Calculated properties

1. amorphous InGaZnO4 of low density (4.75 g/cm³), In atom (with a share of the trapped electrons; neighbours O at 2.12, 2.17 and 2.22 Å; H at 2.22 Å; nearest metal In at 2.92 Å; 1.65 Å from the defect) at an O vacancy holding one H (charge -1; as H on metal; the missing O was bonded to 3 In; nearest metals In at 1.7 Å, In at 1.7 Å, In at 2.2 Å, Zn at 3.1 Å and Zn at 3.3 Å): r2SCAN meta-GGA (remark: a learned potential made the glass; it may ionize in a larger cell; metals trap two of the electrons, and in HSE06 such forms are almost never as stable as charge +1) increase in s-electron count within the atomic sphere relative to the same atom without the defect 0.13
2. amorphous oxide with a metal composition of In:Ga:Zn = 1:4:1, Zn atom (with a share of the trapped electrons; neighbours O at 1.92, 1.99 and 2.04 Å; nearest metal Zn at 2.51 Å; 1.68 Å from the defect) at an O vacancy (charge 0; the missing O was bonded to 1 In, 1 Ga and 2 Zn; nearest metals Zn at 1.7 Å, In at 1.7 Å, Zn at 1.8 Å, Ga at 2.4 Å and Ga at 3.6 Å): r2SCAN meta-GGA (remark: a learned potential made the glass) increase in s-electron count within the atomic sphere relative to the same atom without the defect 0.06
3. amorphous Ga2O3, Ga atom (with a share of the trapped electrons; neighbours O at 1.94, 1.97, 2.01 and 2.04 Å; nearest metal Ga at 2.52 Å; 1.43 Å from the defect) at an O vacancy (charge 0; the missing O was bonded to 3 Ga; nearest metals Ga at 1.4 Å, Ga at 1.7 Å, Ga at 2.3 Å, Ga at 3.3 Å and Ga at 3.4 Å): r2SCAN meta-GGA (remark: a learned potential made the glass; includes a lasting rearrangement of the glass) increase in s-electron count within the atomic sphere relative to the same atom without the defect 0.05
4. non-crystalline Ga-Zn oxide of metal composition Ga:Zn = 1:2, Zn atom (with a share of the trapped electrons; neighbours O at 1.97, 2.00 and 2.03 Å; nearest metal Ga at 2.37 Å; 2.61 Å from the defect) at interstitial H (charge -1; as a hydroxyl; nearest metals Zn at 2.4 Å, Zn at 2.5 Å, Zn at 2.6 Å, Zn at 2.6 Å and Ga at 3.2 Å): r2SCAN meta-GGA (remark: a learned potential made the glass; metals trap two of the electrons, and in HSE06 such forms are almost never as stable as charge +1; includes a lasting rearrangement of the glass) increase in s-electron count within the atomic sphere relative to the same atom without the defect 0.08
5. non-crystalline In-Zn oxide of metal composition In:Zn = 5:1, In atom (with a share of the trapped electrons; neighbours O at 2.09, 2.10, 2.12 and 2.22 Å; nearest metal In at 2.90 Å; 1.9 Å from the defect) at an O vacancy (charge 0; the missing O was bonded to 4 In; nearest metals In at 1.9 Å, In at 1.9 Å, In at 2.3 Å, In at 2.4 Å and In at 3.8 Å): r2SCAN meta-GGA (remark: a learned potential made the glass; it may ionize in a larger cell) increase in s-electron count within the atomic sphere relative to the same atom without the defect 0.07
6. amorphous In2O3, In atom (with a share of the trapped electrons; neighbours O at 2.09, 2.14, 2.14 and 2.28 Å; nearest metal In at 3.08 Å; 1.81 Å from the defect) at an O vacancy with one H 3.8 Å away (charge -1; as H on metal; the missing O was bonded to 3 In; the metals nearest to the vacant site are In at 1.8 Å, In at 1.9 Å, In at 2.2 Å, In at 3.5 Å and In at 3.5 Å): r2SCAN meta-GGA (remark: a learned potential made the glass; it may ionize in a larger cell; metals trap two of the electrons, and in HSE06 such forms are almost never as stable as charge +1) increase in s-electron count within the atomic sphere relative to the same atom without the defect 0.05
7. non-crystalline In-Zn oxide of metal composition In:Zn = 2:1, In atom (with a share of the trapped electrons; neighbours O at 2.18, 2.18 and 2.21 Å; nearest metal Zn at 2.76 Å; 2.22 Å from the defect) at an O vacancy (charge 0; the missing O was bonded to 1 In and 3 Zn; nearest metals Zn at 1.9 Å, In at 2.2 Å, Zn at 2.3 Å, Zn at 2.3 Å and In at 3.3 Å): r2SCAN meta-GGA (remark: a learned potential made the glass; includes a lasting rearrangement of the glass) increase in s-electron count within the atomic sphere relative to the same atom without the defect 0.20
8. amorphous oxide with a metal composition of In:Ga:Zn = 3:1:1, Ga atom (with a share of the trapped electrons; neighbours O at 1.86, 1.90 and 1.92 Å; nearest metal In at 2.66 Å; 1.82 Å from the defect) at an O vacancy (charge 0; the missing O was bonded to 2 In and 1 Ga; nearest metals In at 1.4 Å, Ga at 1.8 Å, In at 2.9 Å, In at 3.3 Å and Zn at 3.5 Å): r2SCAN meta-GGA (remark: a learned potential made the glass; includes a lasting rearrangement of the glass) increase in s-electron count within the atomic sphere relative to the same atom without the defect 0.06